DFT results

compound  symmetry  case  theory  result
RuIrCo4  C2/m  -  AM05  density of states within about 0.2 eV of the Fermi level 1.498 states/eV per atom; spin polarisation near the Fermi level -44.60 %; largest spin moment on one atom 1.848 μB
Y2CuO4  I4/mmm, no. 139  on the lattice of Ce2CuO4  r2SCAN meta-GGA  density of states within about 0.2 eV of the Fermi level 0.105 states/eV per atom; shear modulus (Hill average) 45.57 GPa; Young's modulus (Hill average) 120.0 GPa; elastic constant C11 221.7 GPa; elastic constant C12 131.2 GPa; elastic constant C13 21.37 GPa
Ir3Rh5  P4/mmm, no. 123  -  DFT (PBEsol)  density of states within about 0.2 eV of the Fermi level 1.089 states/eV per atom
ZrPd2Cu  I4/mmm, no. 139  -4.5% biaxial strain in the (110) plane, other dimensions held  MS1  density of states within about 0.2 eV of the Fermi level 0.349 states/eV per atom; mean Fermi velocity 5.597 10⁵ m/s
Cu2SnO4  C2/m, no. 12  -  OFR2  density of states within about 0.2 eV of the Fermi level 0.274 states/eV per atom; spin polarisation near the Fermi level -99.93 %; largest spin moment on one atom 0.600 μB
V5Se2S2  C2/m, no. 12  +1.2% biaxial strain in the (001) plane  r2SCAN+D3(BJ)  density of states within about 0.2 eV of the Fermi level 0.662 states/eV per atom
B2 plutonium monoselenide  -  -  WC  density of states within about 0.2 eV of the Fermi level 1.743 states/eV per atom; mean Fermi velocity 1.016 10⁵ m/s; spin polarisation near the Fermi level 91.95 %; largest spin moment on one atom 5.332 μB
VTaGe  I4/mmm  -  DFT (PBEsol)  density of states within about 0.2 eV of the Fermi level 0.855 states/eV per atom
La2Ni4Sb2CN  C2/m, no. 12  +1.5% uniaxial strain along [010]  r2SCAN+SOC  density of states within about 0.2 eV of the Fermi level 0.674 states/eV per atom
LaFeSi  P4/nmm  +3% biaxial strain in the (100) plane, other dimensions held  HSE06 hybrid DFT  density of states within about 0.2 eV of the Fermi level 0.753 states/eV per atom; energy relative to the unstrained cell 14.31 meV/atom; mean in-plane stress, positive in tension 3.529 GPa
Ta5Rh  Cmmm, no. 65  +1% uniaxial strain along [100]  DFT-LDA  density of states within about 0.2 eV of the Fermi level 0.732 states/eV per atom
MgCu4Sn  F-43m  -  SCAN  density of states within about 0.2 eV of the Fermi level 0.137 states/eV per atom
TaCo3  P6_3/mmc, no. 194  -  vdW-DF-cx  density of states within about 0.2 eV of the Fermi level 0.956 states/eV per atom
Pb3Ge2Sn  I-4m2, no. 119  -2.25% biaxial strain in the (001) plane, other dimensions held  HSE06 hybrid DFT  density of states within about 0.2 eV of the Fermi level 0.167 states/eV per atom
Sr2Au4AgSn3  P-4m2  +2% biaxial strain in the (001) plane, other dimensions held  v2-sregTM  density of states within about 0.2 eV of the Fermi level 0.369 states/eV per atom
Ru2Nb2C3  C2/m, no. 12  +2% biaxial strain in the (010) plane  r2SCAN meta-GGA  density of states within about 0.2 eV of the Fermi level 0.382 states/eV per atom; energy relative to the unstrained cell 10.57 meV/atom; mean in-plane stress, positive in tension 6.955 GPa